Computed values

* La3RhIr2Sn3 [P-62m]: r2SCAN Rh–Sn nearest-neighbor distance 2.81 Å, Ir–Sn nearest-neighbor distance 2.89 Å, La–Ir nearest-neighbor distance 3.10 Å
* AuGaCr4S8 (gold gallium chromium sulfide) [#216]: r2SCAN Ga–S nearest-neighbor distance 2.32 Å, Cr–S nearest-neighbor distance 2.36 Å, Au–S nearest-neighbor distance 2.42 Å
* Ba3Ga4 intermetallic [#71]: r2SCAN shortest Ga–Ga distance 2.57 Å, Ba–Ga nearest-neighbor distance 3.48 Å
* Ni5PdPt6 intermetallic [#71]: r2SCAN Ni–Pt nearest-neighbor distance 2.57 Å, Ni–Pd nearest-neighbor distance 2.69 Å
* Rh2ZnGa [Fm-3m]: r2SCAN Rh–Ga nearest-neighbor distance 2.59 Å, Rh–Zn nearest-neighbor distance 2.59 Å
* ScPt3In2 intermetallic [#65]: r2SCAN Pt–In nearest-neighbor distance 2.80 Å, Sc–Pt nearest-neighbor distance 2.80 Å
* Nb3Fe intermetallic [#223]: r2SCAN shortest Nb–Nb distance 2.55 Å, Nb–Fe nearest-neighbor distance 2.85 Å
* ZrMn6Ge5Sb [#187]: r2SCAN Mn–Ge nearest-neighbor distance 2.51 Å, Mn–Sb nearest-neighbor distance 2.62 Å, Zr–Ge nearest-neighbor distance 2.78 Å
* SrMnO3 (strontium manganese oxide) [#12]: r2SCAN+U Mn–O nearest-neighbor distance 1.89 Å, Sr–O nearest-neighbor distance 2.56 Å
* SrCu2(TeO3)2Cl2 [#4]: r2SCAN+U Te–O nearest-neighbor distance 1.88 Å, Cu–O nearest-neighbor distance 1.93 Å, Cu–Cl nearest-neighbor distance 2.32 Å, Sr–O nearest-neighbor distance 2.46 Å
* K3MgBr6 (potassium magnesium bromide) [#36]: r2SCAN+rVV10 Mg–Br nearest-neighbor distance 2.46 Å, shortest Br–Br distance 3.08 Å, K–Br nearest-neighbor distance 3.16 Å
* Sr2TiPd3As4 [P-4m2]: r2SCAN Pd–As nearest-neighbor distance 2.54 Å, Ti–As nearest-neighbor distance 2.59 Å, Sr–As nearest-neighbor distance 3.31 Å